Calculated properties

crystal; system; theory; remark; result
bare TiN(100) surface; "WF6 adsorbed on a full inhibitor layer of acetic acid (bound by AcOH → C2H3O2* + ½ H2; 5.6 per nm²), less one molecule per cell,, 1.78 nm² cell, gas at 10 Pa"; transition-state theory on optB88-vdW//r²SCAN+rVV10; "not checked against measurements; with estimated vibrations"; base-10 logarithm of the equilibrium fractional coverage of the intact adsorbate at 400 °C, without reactions 0.0
the reaction Rh(C2H4)2(acac)(g) → Rh(s) + CH2CO(g) + 2 C2H4(g) + C2H2(g) + CO(g) + 3/2 H2(g); acac: acetylacetonate; r²SCAN+rVV10//rev-vdW-DF2; this method missed its lab check, putting depositions too far uphill; "ΔEel for the reaction 6.36 eV; Gibbs free energy change at 200 °C for gaseous reactants and products each at 1 bar 1.67 eV; Gibbs free energy change at 300 °C for gaseous reactants and products each at 1 bar 0.84 eV; Gibbs free energy change at 400 °C for gaseous reactants and products each at 1 bar 0.01 eV"